Simulation summary

Crystal & Symmetry & Method & Result \\
\hline
Fe3GaSi2 & P6/mmm & r2SCAN meta-GGA & density 6.02 g/cm^3; energy above the convex hull of competing phases 13 meV/atom; cohesive energy Ec 4.57 eV per atom; total density of states (TDOS) at EF 0.26 per eV per atom \\
spinel CoNi2O4 & Fd-3m, #227 & r2SCAN meta-GGA & density 5.95 g/cm^3; energy above the convex hull of competing phases -27 meV/atom; cohesive energy Ec 4.86 eV per atom; total density of states (TDOS) at EF 0.27 per eV per atom \\
Ga2MgSe2S2 & R-3m, #166 & r2SCAN+rVV10 & density 4.07 g/cm^3; energy above the convex hull of competing phases -12 meV/atom; cohesive energy Ec 3.82 eV per atom \\
PtHf6Sb2 & P-62m, #189 & r2SCAN meta-GGA & density 13.16 g/cm^3; energy above the convex hull of competing phases -46 meV/atom; cohesive energy Ec 6.13 eV per atom; total density of states (TDOS) at EF 0.49 per eV per atom \\